β-silicon nitride, arsenic substituting for silicon (AsSi), charge 0, spin 1/2, about Cs symmetry, nucleus: N with 3 Si at 1.72 to 1.74 Å, 4.52 Å from the atom with the most spin, mean of 2 alike by HSE06 hybrid DFT (remark: this charge is never the stable one) -> nitrogen-14 hyperfine interaction tensor eigenvalue closest to zero 6.00 MHz, intermediate-magnitude principal value of the ¹⁴N hyperfine tensor 6.10 MHz, largest-magnitude principal value of the ¹⁴N hyperfine tensor 7.64 MHz, core polarisation term of the ¹⁴N isotropic HFCC -0.29 MHz